When ZrTi3O8 (C222) is calculated with mBJ, the calculated widest gap near the Fermi level is 3.247 eV and the calculated gap between filled and empty levels is 3.247 eV.
We ran r2SCAN meta-GGA on a neutral Te vacancy (site 1 of 8) in Ge2BiSb3Te8 (P1, #1) (28-atom cell, chemical potentials of the pure elements) (remark: doubtful: it includes the strain energy of another functional's geometry) and found that its formation energy is 0.16 eV.
When cubic LuH2(111) (5.8 Å slab) is calculated with revPBE, the density of states within about 0.2 eV of the Fermi level is 0.228 states/eV per atom.
We ran DFT (PBE) on WGeSi(100) (Cmmm, #65) (7.0 Å slab) and found that its work function is 4.36 eV.
We ran DFT-LDA on NbWS2Se2 (P-6m2) (remark: doubtful) and found that its density of states within about 0.4 eV of the Fermi level is 0.398 states/eV per atom.
We ran HSE03 on a (110) slab of MgO (magnesium oxide) (22.5 Å slab) and found that its calculated band gap is 3.24 eV. Experiment gives bulk MgO (Fm-3m) a band gap of 8.0 eV (probably optical gap).
When a (100) slab of Li2AgAlN2 (lithium silver aluminum nitride) (Pmn2_1, #31) (8.0 Å slab) is calculated with DFT-LDA (remark: doubtful: it includes the strain energy of another functional's geometry), the surface energy is 1.13 J/m2.
We ran r2SCAN meta-GGA on C40 CrSi2(0001) (6.3 Å slab) and found that its work function is 4.17 eV. As measured, CrSi2 (P6222) has a work function of 3.7 eV.